formula & case & functional & remark & net Bader charge on the adsorbate [e] & work function change on adsorption [eV] & highest harmonic wavenumber of the adsorbate [cm-1] \\
\hline
O atom adsorbed on Ru(10-15) at an O precoverage of 8.9 nm⁻² & A = 1.69 nm² & rev-vdW-DF2 & the layer rearranges into a lower form than its reference; the search may have missed a lower arrangement of the layer & -0.82 & 0.04 & 478 \\